{"compound": "amorphous SiO2 with 4.1 OH per 100 Å² of surface", "system": "reaction O-H* + Ru(acac)3 → O-Ru(acac)2* + Hacac (Ru(acac)3 = tris(acetylacetonato)ruthenium) at a full inhibitor layer of bis(dimethylamino)dimethylsilane (bound by SiMe2(NMe2)2 + H* → SiC4H12N* + C2H7N; 2.1 per nm²), less one molecule per cell,, surface cell area 1.45 nm², p = 10 Pa", "method": "transition-state theory on rev-vdW-DF2//r²SCAN+rVV10", "remark": "not checked against measurements; one patch of a glass that a learned potential made; the reference layer relaxed to a lower form; the slab has a lower form; with estimated vibrations", "Arrhenius activation energy of the surface reaction starting from the adsorbed state at 250 °C [eV]": 1.33, "log10(k/s⁻¹) from the adsorbed state at 250 °C": -2.2, "log10 of the backward rate constant (s⁻¹) at 250 °C": 8.2, "Arrhenius activation energy for product desorption into the gas phase at 250 °C [eV]": 0.94, "log10 k_des (k_des in s⁻¹) for the gaseous product at 250 °C": 8.6, "log10 γ (γ = reaction probability per collision) at 250 °C": -12.2}